Compound & Space group & Case & Theory & Remark & Fermi-contact hyperfine coupling a for silicon-29 [MHz] & A$_{dip}$(²⁹Si) (A∥ = A$_{iso}$ + 2A_dip) [MHz] \\
\hline
diamond cubic silicon & Fd$\bar{3}$m & N interstitial paired with a C interstitial (N$_\text{i}$–C$_\text{i}$), charge 0, spin 1/2, about Cs symmetry, nucleus: Si with 4 Si at 2.32 to 2.36 Å, 3.42 Å from the atom with the most spin, mean of 2 alike & r2SCAN on HSE06 geometries & the isotropic part lacks core polarization & -34.2 & -4.89 \\